Computed values

According to r2SCAN, an O atom (bonded to 2 Ga and 1 Zn; 3.84 Å from the defect) at interstitial H (charge -1; as a hydroxyl; nearest metals Zn at 2.3 Å, Zn at 2.5 Å, Zn at 2.6 Å, In at 2.7 Å and Ga at 3.3 Å) in am-InGaZnO₄ (remark: not checked against measurements; a learned potential made the glass; it may ionize in a larger cell; metals trap two of the electrons, and in HSE06 such forms are almost never as stable as charge +1; without the cell's charged background, about 0.2 eV higher per unit of positive charge; with the core hole its sign may differ) has an initial-state O 1s core-level binding energy shift relative to the O average in the defect-free film of 0.39 eV and an O 1s BE shift (initial state only, same atom, defective minus pristine) of 0.30 eV.
According to r2SCAN, an O atom (bonded to 2 Ga and 1 Zn; 2.48 Å from the defect) at an O vacancy (charge +2; the missing O was bonded to 2 In and 1 Ga; nearest metals In at 2.3 Å, In at 2.3 Å, Ga at 2.4 Å, Zn at 2.6 Å and Zn at 3.4 Å) in amorphous 4:2:3 indium-gallium-zinc oxide (remark: not checked against measurements; a learned potential made the glass; without the cell's charged background, about 0.2 eV higher per unit of positive charge; with the core hole its sign may differ) has an initial-state O 1s core-level binding energy shift relative to the O average in the defect-free film of 0.23 eV and an O 1s BE shift (initial state only, same atom, defective minus pristine) of 0.38 eV.
According to r2SCAN, an O atom (bonded to 1 In, 1 Ga and 1 Zn; 2.69 Å from the defect) at interstitial H (charge +1; as a hydroxyl; nearest metals Zn at 2.4 Å, In at 2.6 Å, Zn at 2.6 Å, Ga at 2.7 Å and In at 2.8 Å) in amorphous 2:1:1 indium-gallium-zinc oxide (remark: not checked against measurements; a learned potential made the glass; includes a lasting rearrangement of the glass; without the cell's charged background, about 0.2 eV higher per unit of positive charge; with the core hole its sign may differ) has an initial-state O 1s core-level binding energy shift relative to the O average in the defect-free film of -0.14 eV and an O 1s BE shift (initial state only, same atom, defective minus pristine) of -0.29 eV.
At the r2SCAN level, an O atom (bonded to 1 Ga and 3 Zn; 2.01 Å from the defect) at an O vacancy (charge +2; the missing O was bonded to 1 Ga and 2 Zn; nearest metals Zn at 1.9 Å, Ga at 2.4 Å, Zn at 2.5 Å, Ga at 2.8 Å and Zn at 3.6 Å) in amorphous 1:3:6 indium-gallium-zinc oxide (remark: not checked against measurements; a learned potential made the glass; without the cell's charged background, about 0.2 eV higher per unit of positive charge; with the core hole its sign may differ) shows an initial-state O 1s core-level binding energy shift relative to the O average in the defect-free film of 0.86 eV and an O 1s BE shift (initial state only, same atom, defective minus pristine) of 0.63 eV.
At the r2SCAN level, an O atom (bonded to 3 Ga; 3.57 Å from the defect) at interstitial H (charge -1; as H on metal; nearest metals In at 1.8 Å, In at 1.9 Å, Ga at 2.8 Å, Ga at 3.0 Å and Ga at 3.7 Å) in amorphous indium gallium oxide with an atomic In:Ga ratio of 3:1 (remark: not checked against measurements; a learned potential made the glass; usually not the lowest form at this charge; without the cell's charged background, about 0.2 eV higher per unit of positive charge; with the core hole its sign may differ) shows an initial-state O 1s core-level binding energy shift relative to the O average in the defect-free film of 0.34 eV and an O 1s BE shift (initial state only, same atom, defective minus pristine) of -0.16 eV.
According to r2SCAN, an O atom (bonded to 4 Zn; 2.56 Å from the defect) at interstitial H (charge -1; as H on metal; nearest metals Zn at 1.7 Å, Zn at 1.7 Å, Zn at 2.5 Å, Zn at 2.7 Å and Zn at 2.8 Å) in amorphous indium zinc oxide with an atomic In:Zn ratio of 1:3 (remark: not checked against measurements; a learned potential made the glass; usually not the lowest form at this charge; without the cell's charged background, about 0.2 eV higher per unit of positive charge; with the core hole its sign may differ) has an initial-state O 1s core-level binding energy shift relative to the O average in the defect-free film of -0.44 eV and an O 1s BE shift (initial state only, same atom, defective minus pristine) of -0.29 eV.
According to r2SCAN, an O atom (bonded to 1 In and 3 Zn; 3.01 Å from the defect) at an O vacancy holding one H (charge +1; as H on metal; the missing O was bonded to 3 In; nearest metals In at 2.0 Å, In at 2.3 Å, In at 2.5 Å, Zn at 3.6 Å and In at 3.7 Å) in amorphous In-Ga-Zn oxide (In:Ga:Zn = 3:1:2) (remark: not checked against measurements; a learned potential made the glass; without the cell's charged background, about 0.2 eV higher per unit of positive charge; with the core hole its sign may differ) has an initial-state O 1s core-level binding energy shift relative to the O average in the defect-free film of 0.15 eV and an O 1s BE shift (initial state only, same atom, defective minus pristine) of -0.20 eV.
At the r2SCAN level, an O atom (bonded to 1 In and 3 Zn; 4.00 Å from the defect) at interstitial H (charge -1; as H on metal; nearest metals Zn at 1.8 Å, In at 1.9 Å, Zn at 2.4 Å, In at 3.3 Å and Zn at 3.4 Å) in amorphous 2:1:2 indium-gallium-zinc oxide (remark: not checked against measurements; a learned potential made the glass; usually not the lowest form at this charge; without the cell's charged background, about 0.2 eV higher per unit of positive charge; with the core hole its sign may differ) shows an initial-state O 1s core-level binding energy shift relative to the O average in the defect-free film of 0.12 eV and an O 1s BE shift (initial state only, same atom, defective minus pristine) of -0.03 eV.
At the r2SCAN level, an O atom (bonded to 3 Ga; 3.68 Å from the defect) at interstitial H (charge -1; as a hydroxyl; nearest metals Ga at 2.4 Å, Ga at 2.5 Å, Ga at 2.5 Å, Ga at 2.6 Å and Ga at 2.7 Å) in amorphous Ga2O3 (remark: not checked against measurements; a learned potential made the glass; metals trap two of the electrons, and in HSE06 such forms are almost never as stable as charge +1; includes a lasting rearrangement of the glass; without the cell's charged background, about 0.2 eV higher per unit of positive charge; with the core hole its sign may differ) shows an initial-state O 1s core-level binding energy shift relative to the O average in the defect-free film of -0.56 eV and an O 1s BE shift (initial state only, same atom, defective minus pristine) of -0.20 eV.
According to r2SCAN, an O atom (bonded to 1 In, 2 Ga and 1 Zn; 2.79 Å from the defect) at interstitial H (charge -1; as H on metal; nearest metals In at 1.8 Å, Ga at 2.7 Å, Ga at 2.7 Å, Zn at 2.8 Å and Zn at 2.9 Å) in amorphous 1:3:2 indium-gallium-zinc oxide (remark: not checked against measurements; a learned potential made the glass; usually not the lowest form at this charge; without the cell's charged background, about 0.2 eV higher per unit of positive charge; with the core hole its sign may differ) has an initial-state O 1s core-level binding energy shift relative to the O average in the defect-free film of 0.35 eV and an O 1s BE shift (initial state only, same atom, defective minus pristine) of -0.27 eV.
At the r2SCAN level, an O atom (bonded to 3 In; to 4 In without the defect; 3.34 Å from the defect) at interstitial H (charge -1; as H on metal; nearest metals In at 1.8 Å, In at 1.8 Å, In at 3.2 Å, In at 3.3 Å and In at 3.5 Å) in amorphous 10:1:1 indium-gallium-zinc oxide (remark: not checked against measurements; a learned potential made the glass; usually not the lowest form at this charge; includes a lasting rearrangement of the glass; without the cell's charged background, about 0.2 eV higher per unit of positive charge; with the core hole its sign may differ) shows an initial-state O 1s core-level binding energy shift relative to the O average in the defect-free film of -0.76 eV and an O 1s BE shift (initial state only, same atom, defective minus pristine) of -0.50 eV.
According to r2SCAN, an O atom (bonded to 1 In and 3 Zn; 3.20 Å from the defect) at an O vacancy (charge 0; the missing O was bonded to 1 In and 2 Zn; nearest metals In at 1.2 Å, Zn at 2.3 Å, Zn at 2.4 Å, In at 3.0 Å and Zn at 3.1 Å) in amorphous In-Ga-Zn oxide (In:Ga:Zn = 2:1:3) (remark: not checked against measurements; a learned potential made the glass; includes a lasting rearrangement of the glass; with the core hole its sign may differ) has an initial-state O 1s core-level binding energy shift relative to the O average in the defect-free film of -0.03 eV and an O 1s BE shift (initial state only, same atom, defective minus pristine) of -0.01 eV.